{"compound": "amorphous HfO2 with 6.7 OH per nm²", "system": "(cyclopentadienyl)tris(dimethylamido)hafnium adsorbed on a full inhibitor layer of butylamine (bound by BuNH2 + OH* → C4H10N* + H2O; 4.2 per nm²), 1.19 nm² cell", "method": "transition-state theory on optB88-vdW//r²SCAN+rVV10", "remark": "not checked against measurements; one patch of a glass that a learned potential made; with estimated vibrations", "Arrhenius activation energy Ea,des for desorption of the intact molecule, T = 250 °C [eV]": 1.01, "log10 k_des (k_des in s⁻¹) for desorption of the intact molecule at 150 °C": 7.1, "log10 k_des (k_des in s⁻¹) for desorption of the intact molecule at 250 °C": 9.4, "log10 k_des (k_des in s⁻¹) for desorption of the intact molecule at 350 °C": 10.9}
{"compound": "amorphous Si₃N₄ with 4.3×10¹⁴ cm⁻² NH₂ and 4.3×10¹⁴ cm⁻² NH", "system": "reaction N-H* + HfCl4 → N-HfCl3* + HCl at a full inhibitor layer of benzenethiol (bound by PhSH + NH2* → C6H5S* + NH3; 3.4 per nm²), less one molecule per cell,, slab cell with a surface area of 1.16 nm²", "method": "rev-vdW-DF2//r²SCAN+rVV10", "remark": "not checked against measurements; its edge-sharing tetrahedra may be unusually reactive; one patch of a glass that a learned potential made; the slab has a lower form", "transition-state energy relative to the separated reactants [eV]": 0.31, "ΔE‡ (from the adsorbed state) [eV]": 1.45, "shift of the transition-state energy by the inhibitor, inhibited less uninhibited surface, each at its best site [eV]": 1.38, "reaction energy to the adsorbed products, relative to the separated reactants [eV]": -0.22, "overall reaction energy, separated reactants to separated products [eV]": 0.19}
{"compound": "amorphous InGaZnO4 of low density (5.53 g/cm³)", "system": "O atom (of a hydroxyl; neighbours Ga at 1.87 Å (which has 4 O), In at 2.24 Å (6 O); H at 1.019 Å; 1.02 Å from the defect) at interstitial H (charge -1; as a hydroxyl; nearest metals Ga at 2.2 Å, Zn at 2.4 Å, In at 2.7 Å, Ga at 2.8 Å and Zn at 2.9 Å)", "method": "LAK on r²SCAN geometries", "remark": "such values missed their lab check; a learned potential made the glass; metals trap two of the electrons, and in HSE06 such forms are almost never as stable as charge +1; includes a lasting rearrangement of the glass", "¹⁷O quadrupole coupling constant (C_Q) [MHz]": 5.80, "ηQ": 0.36}
{"compound": "gas-phase dissociation WCp(NO)⁺ → WCp + NO⁺", "method": "ωB97M-V//ωB97X-D3(BJ)", "remark": "not checked against measurements; spin-contaminated; a ground state's spin is unsure; a structure keeps a stray imaginary mode", "dissociation energy (T = 0 K) [eV]": 6.45}
{"compound": "cobalt disilicide", "space_group": "Fm3̄m", "system": "dissolved Mo, chemical potentials bounded by the elemental phases or spontaneous vacancy formation, competing compounds not considered", "method": "PBEsol on r²SCAN geometries", "remark": "the same calculation in r2SCAN missed its lab check; this route is in doubt", "Co-rich equilibrium activation enthalpy of diffusion via V_Co, with its most stable site as the zero of energy [eV]": 6.65, "activation energy for Co-vacancy-mediated diffusion at equilibrium under Si-rich conditions, referenced to the most stable site [eV]": 3.04}
{"compound": "gaseous SnMe3(OAc)", "system": "name: (acetato)trimethyltin", "method": "binary-encounter-Bethe (BEB) theory on Hartree-Fock orbitals with an ωB97M-V threshold", "remark": "not checked against measurements", "maximum total electron ionization cross section σ_max [Å²]": 19.2, "electron energy at the peak of the ionisation cross section [eV]": 78}
{"compound": "a-Al₂O₃ (7.2 OH/nm²)", "system": "MoO2Cl2 adsorbed on a full inhibitor layer of (diethylamino)trimethylsilane (bound by SiMe3(NEt2) + H* → SiC3H9* + C4H11N; 2.7 per nm²), 1.11 nm² supercell, gas pressure 10 Pa", "method": "transition-state theory on r²SCAN+rVV10", "remark": "not checked against measurements; one patch of a glass that a learned potential made; the slab has a lower form; with estimated vibrations", "log10 of the equilibrium site occupancy (fraction of sites) by the intact molecule at 400 °C, neglecting reactions": -9.7}
{"compound": "a proton bound to O at the 180° domain wall on (100) in tetragonal BaTiO3", "system": "with a and b clamped to SrTiO3, charge +1, defect at (0.5, 0.5, 0) of the non-polar parent's cell, one defect per 65 Å² of wall", "method": "r²SCAN+rVV10", "minimum H bond length at the lowest-energy domain-wall site [Å]": 0.97, "Bader atomic charge of H in the minimum-energy configuration at the domain wall [e]": 0.53, "shortest hydrogen bond in the energetically preferred domain [Å]": 0.97, "H Bader charge in the more stable domain [e]": 0.53}
{"compound": "amorphous In₂O₃ (a-In₂O₃)", "system": "In atom (with a share of the trapped electrons; neighbours O at 2.15, 2.17, 2.51 and 2.52 Å; nearest metal In at 3.09 Å; 1.71 Å from the defect) at an O vacancy (charge 0; the missing O was bonded to 3 In; nearest metals In at 1.7 Å, In at 2.1 Å, In at 2.3 Å, In at 3.3 Å and In at 4.0 Å)", "method": "r²SCAN ΔSCF", "remark": "not checked against measurements; a learned potential made the glass; the structure isn't a minimum in HSE06; it may ionize in a larger cell", "In 3d core-level binding energy shift relative to the In average in the defect-free film [eV]": -0.37}
{"compound": "tetragonal (P42/nmc) HfO2 with Ti on 6.25% of the cation sites", "system": "clamped to the polar phase's (111) plane at -1% biaxial strain, in its own lowest orientation, one quasi-random Hf30Ti2O64 cell", "method": "DFT (PBEsol)", "remark": "not checked against measurements; the tetragonal cell is distorted, and is tetragonal only on average", "average ion-clamped dielectric constant ε∞": 5.21}
{"compound": "α-cristobalite SiO2(101) with 4.9 Si-CH3 per nm²", "system": "C atom (in C4F6; bonded to 2 F and C, and to C of the surface) of reacted hexafluorobutadiene (turned into C5H3F6 (with CH3 from the slab, on Si)), coverage 0.61 per nm²", "method": "r²SCAN ΔSCF on r²SCAN+rVV10 geometries", "remark": "not checked against measurements; other products may be lower", "C 1s binding energy shift relative to C bonded to 2 F and C in gas-phase C₄F₆ [eV]": -1.34, "initial-state C 1s CLS vs. C with 2 F and one C as nearest neighbors in C₄F₆ vapor [eV]": -0.82, "C 1s final-state shift vs. C with 2 F and one C as nearest neighbors in C₄F₆ vapor [eV]": -0.52}
{"compound": "gaseous c-C4F8⁻", "system": "doublet, anion of: octafluorocyclobutane", "method": "ωB97X-D3(BJ)", "length of the C–F bond [Å]": 1.403, "internuclear distance of the C–C bond [Å]": 1.500}
{"compound": "indium gallium oxide (amorphous, 3 In per 1 Ga)", "system": "In atom (neighbours O at 2.08, 2.08, 2.14, 2.18 and 2.29 Å; nearest metal In at 3.11 Å; 3.27 Å from the defect) at an O vacancy holding one H (charge 0; as H on metal; the missing O was bonded to 4 In; nearest metals In at 1.9 Å, In at 2.0 Å, In at 2.4 Å, In at 3.8 Å and In at 3.8 Å)", "method": "HSE06 on r²SCAN geometries", "remark": "a learned potential made the glass; it may ionize in a larger cell; this form is never the stable one in HSE06", "s contribution to the local spin moment in the PAW sphere [electrons]": 0.006, "l = 1 projected spin population in the atom's PAW augmentation sphere [electrons]": 0.004, "d-orbital spin population in the atom's PAW sphere [electrons]": 0.001}
{"compound": "scandium trialuminide", "space_group": "Pm3̄m", "system": "rhenium substituting for aluminum (Re(Al))", "method": "RPBE", "remark": "not checked against measurements", "E_f − E_f,min for Re sites, Al-rich limit bounded by zero native defect formation energy [eV]": 0.34, "E_f − E_f,min for Re sites, Sc-rich limit bounded by zero native defect formation energy [eV]": 0.00, "E_f − E_f,min for Re sites at mid-range chemical potentials [eV]": 0.00}
{"compound": "lone Ta ad-atom on Cu(110)", "method": "transition-state theory on r²SCAN+rVV10", "remark": "this method missed its lab check on barriers; the adatom is metastable, as it's lower once it enters or rearranges the surface; the prefactor is assumed, and may be tenfold off", "exchange rate per path with a surface atom at 25 °C [s⁻¹]": 2.9e+10, "exchange rate per path with a surface atom at 100 °C [s⁻¹]": 7.6e+10}
{"compound": "BMe3 adsorbed on bare cubic TaN(100), distorted", "system": "non-dissociative adsorption, θ = 0.65 nm⁻²", "method": "rev-vdW-DF2", "remark": "the same calculation in r2SCAN+rVV10 missed its lab check; the thin slab distorts; the surface is metastable, as it has a lower form", "adsorption energy (negative if bound) [eV]": -1.14}
{"compound": "aqueous oxidation of the Ge-Ge bond of GeH3-GeH3 (a cluster model of germanium) by HO2⁻", "system": "3 extra explicit waters, c(etchant) = 1 mol/L, oxidation in one step", "method": "LC-ωPBE-D3(BJ)/SMD//B3LYP-D4", "remark": "this method missed its lab check", "reactant-complex free energy at 25 °C, referenced to the free reactants [kJ mol⁻¹]": 15.9, "Gibbs energy of the transition state relative to the separated reactants (2 Ge-O bonds form, Ge-Ge breaks, O-O breaks and H transfer, 25 °C) [kJ/mol]": 150.5, "ΔGPC relative to isolated reactants (T = 25 °C) [kJ mol⁻¹]": -324.4}
{"compound": "gas-phase reaction IrCp(CO)(NCMe) → IrCp(NCMe) + CO", "system": "NCMe: acetonitrile", "method": "CCSD(T)//PBE0-D3(BJ)", "remark": "not checked against measurements", "BDE_298 [kJ mol⁻¹]": 268.0}
{"compound": "reaction Ir(EtCp)(CO)2* + H* → Ir(CO)2* + EtCpH* on Ir(111)", "system": "EtCpH: 1-ethylcyclopentadiene", "method": "harmonic transition-state theory on RPBE//rev-vdW-DF2", "remark": "the saddle is only one stage's, and another may be higher; DFT didn't follow the whole path", "log10 of the forward rate coefficient in s⁻¹ per surface site at 200 °C, for unit coverages of the reactants": -5.0, "log10 of the forward rate coefficient in s⁻¹ per surface site at 300 °C, for unit coverages of the reactants": -2.0, "log10 of the forward rate coefficient in s⁻¹ per surface site at 400 °C, for unit coverages of the reactants": 0.1, "log10 of the reverse rate constant in s⁻¹ at 300 °C, per site at unit coverages": -2.8}
{"compound": "pair of neutral Ne and Se atoms in vacuum", "system": "lowest-energy state found, μ > 0 for Se(δ+) polarity", "method": "scalar-relativistic r²SCAN", "μ at 1 Å separation [D]": -4.64, "μ at 1.1 Å separation [D]": -4.41, "μ at 1.2 Å separation [D]": -4.09, "μ at 1.3 Å separation [D]": -3.71, "μ at 1.4 Å separation [D]": -3.32, "μ at 1.5 Å separation [D]": -2.93}
{"compound": "amorphous mixed oxide of indium, gallium and zinc in the atomic proportions 10:1:1", "system": "O atom (bonded to 3 In and 1 Ga at 1.84 to 2.32 Å) (the lower in coupling of 2 such), defect-free quenched configuration #1", "method": "LAK on r²SCAN geometries", "remark": "such values missed their lab check; a learned potential made the glass", "¹⁷O quadrupole coupling constant (C_Q) [MHz]": -2.46}
{"compound": "gas-phase protolysis Ir(C2H4)2Cp + CH3OH → Ir(C2H4)2(CH3O) + CpH", "method": "r²SCAN-D4//ωB97X-D3(BJ)", "remark": "the same calculation in ωB97M-V missed its lab check on transition metals' reaction enthalpies", "ΔH_rxn at 298 K [kJ mol⁻¹]": 173.8}
{"compound": "hexagonal lanthana", "space_group": "P3̄m1", "system": "lanthanum vacancy defect (Vac(La)), charge 0, spin 1/2, about C1 symmetry, nucleus: La with 7 O at 2.27 to 2.93 Å, 4.74 Å from the atom with the most spin", "method": "r²SCAN on HSE06 geometries", "remark": "a lower, rearranged state exists; the state is in doubt", "net unpaired spin inside the atomic Voronoi polyhedron [electrons]": 0.001}
{"compound": "the gas-phase dissociative ionization e⁻ + ReO3Me → ReO2Me + O⁺ + 2 e⁻", "method": "PBE0-D3(BJ)//ωB97X-D3(BJ)", "remark": "not checked against measurements", "0 K thermochemical limit for the reaction [eV]": 20.37}
{"compound": "the gas-phase protolysis B(CH3)3 + HCl → BCl(CH3)2 + CH4", "method": "CCSD(T)//ωB97X-D3(BJ)", "ΔH_rxn at 298 K [kJ mol⁻¹]": -97.4}
{"compound": "the second transition state in the aqueous cleavage of the Si-Si bond of SiH2(OH)-Si(SiH3)(GeH3)2 (a cluster model of SiGe) by OH⁻", "system": "3 further explicit waters, etchant at 1 mol/L, direct path with no adduct; at this point: H transfer", "method": "ωB97M-V/SMD//B3LYP-D4", "partial charge on the central Si from IAO population analysis [e]": 1.35, "q_IAO(leaving Si) [e]": -0.22}
{"compound": "HfO₂:Al (Pca2₁, 6.25% cation-site substitution, 1.56% of O sites vacant for charge balance)", "system": "+1% biaxial strain relative to the polar phase's (111) plane, lowest-energy orientation for this phase, one Hf₃₀Al₂O₆₃ SQS cell", "method": "r²SCAN+rVV10", "average Bader charge of Al [e]": 2.59, "average Bader charge of Hf [e]": 2.73, "average Bader charge of O [e]": -1.38}
{"compound": "Si(100)-(2×1) slab with one OH at the same end of every dimer in a row and one H at the opposite end", "system": "C atom (in C4H8O; bonded to 2 H and 2 C; one of 2 alike) of reacted butanal (inserted into a surface Si-Si bond), adsorption density 0.85 nm⁻²", "method": "r²SCAN on r²SCAN+rVV10 geometries", "remark": "other products may be lower", "Bader charge on C in the ground state [e]": 0.05, "Bader charge on C in the core-hole state, including the charge of the hole [e]": -1.08, "Bader electrons gained by the adsorbate upon core-hole creation (overestimates the charge transfer)": 0.16, "CLS_max − CLS_min for C 1s over like atoms (initial state) [eV]": 0.16}
{"compound": "monoclinic ZrO2", "space_group": "P21/c", "system": "Ca on Zr's site, net spin 1 μB at charge -1 and 0 μB at charge -2", "method": "HISS", "remark": "one charge is never the lowest (negative U); the host also self-traps holes; from an extrapolated curve; such barriers missed their lab check, and real ones can be far lower", "classical barrier for hole capture at charge state -2 (configuration-coordinate diagram) [eV]": 0.00, "Marcus barrier for hole capture in charge state -2 [eV]": 0.00}
{"compound": "formation of TiCl₂ and HCl from TiCl₃ and a free H atom via gas-phase abstraction", "method": "r²SCAN-D4//ωB97X-D3(BJ)", "remark": "the same calculation in ωB97M-V missed its lab check on transition metals' reaction enthalpies", "ΔH_rxn at 298 K [kJ mol⁻¹]": 27.5}
{"compound": "gas-phase reaction HfCp2Cl2 + Si(O)(OSiH3)2 → Hf(OSiCl(OSiH3)2)Cp2Cl", "system": "second reactant: a molecular model of a silanone, which is an Si=O; surface modeled: silica", "method": "PBE0-D3(BJ)//ωB97X-D3(BJ)", "remark": "not checked against measurements", "ΔH_rxn at 298 K [kJ mol⁻¹]": -291.3}
{"compound": "B2 NiAl", "space_group": "Pm-3m", "system": "Fe on Al's site", "method": "DFT (PBEsol)", "remark": "not checked against measurements", "triply degenerate eigenvalue of the elastic dipole tensor (> 0 for dilatation of the crystal) [eV]": -1.4}